Calculated properties

According to revPBE, B2 TiPt in Pm-3m (remark: doubtful) has an average band velocity magnitude at EF of 3.771 10⁵ m/s.